{"compound": "non-crystalline InGaZnO4", "system": "Ga atom (bonded to 6 O; to 5 O without the defect; 3.61 Å from the defect) at an O vacancy (charge 0; the missing O was bonded to 3 In and 1 Zn; nearest metals In at 1.5 Å, In at 2.0 Å, In at 2.4 Å, Zn at 2.5 Å and Zn at 3.1 Å)", "method": "r²SCAN", "remark": "not checked against measurements; a learned potential made the glass; with the core hole its sign may differ", "initial-state contribution to the Ga 1s binding energy shift from the average over Ga atoms in the defect-free film [eV]": 0.08, "defect-induced initial-state shift in the Ga 1s binding energy of the same atom [eV]": -0.21}